First-principles data

formula & system & functional & nearest-neighbour distance from adsorbate Ru to surface Ru [angstrom] & shortest C-Ru distance (adsorbate C, surface Ru) [angstrom] & shortest H-Ru distance (adsorbate H, surface Ru) [angstrom] & longest C-C bond length in the adsorbate [angstrom] & largest Ru-C bond length inside the adsorbate [angstrom] & r(Ru–H) within the adsorbate [angstrom] \\
\hline
Ru(CH2CHCH2)(cod) adsorbed on Ru(0001) & cod: 1,5-cyclooctadiene & rev-vdW-DF2 & 2.51 & 2.14 & 2.01 & 1.54 & 2.50 & 1.89 \\